First-principles data

Au₂PdSn₄ (R-3m) (uniaxially strained by +2% along [0001]) was studied in HISS+SOC, where its mean atomic volume equals 22.7 Å^3/atom.
MnNb₂ (I4/mcm) was studied in HSE06, where its mean atomic volume equals 17.1 Å^3/atom.
Within r²SCAN+D3(BJ), Ag₂Br₅ClHf (Cm) is found to have a mean atomic volume of 28.4 Å^3/atom.
Ni₂PtSi₄ (R-3m) was studied in MACE-MPA-0 (machine-learned potential), where its mean atomic volume equals 13.9 Å^3/atom.